First-principles data

When ThP (Fm-3m) is calculated with r2SCAN meta-GGA, the density is 8.64 g/cm³, the energy above competing phases is -310 meV/atom, the cohesive energy is 6.40 eV/atom and the states at Fermi level is 0.60 per eV per atom. Experimentally, it has a density of 8.81 g/cm³ (cubic) and a cohesive energy of 1270 kJ/mol (heats of formation).

We ran r2SCAN meta-GGA on MnCu3Be4 (Im-3m) and found that its density is 5.97 g/cm³, its energy above competing phases is 77 meV/atom, its cohesive energy is 3.83 eV/atom and its states at Fermi level is 0.47 per eV per atom.

We ran r²SCAN with broken-symmetry determinants on OV (q = 0) in 3C-SiC with one back C and strain components (−0.6%, −1.6%, −1.4%) and found that its zero-spin state above the triplet is 0.12 eV.

When tetragonal Mg₉Rh₆Pt₄Al₂ (I4/mmm) is calculated with r2SCAN meta-GGA, the net moment is 0.0 μB/atom.